crystal; symmetry; method; result; observed
Cu2TeBr6; R-3; rVV10; atomic volume 28.6 Å³/atom; -
Fe2O3 (iron oxide); R-3c; PBEsol; "N(E) within ~0.4 eV of EF 0.743 states/eV per atom; near-EF spin polarization -78.66 %; maximum site-projected spin moment 0.893 μ_B"; ordered moment 5 μB (α, corundum, for Fe, approximate, neutron diffraction)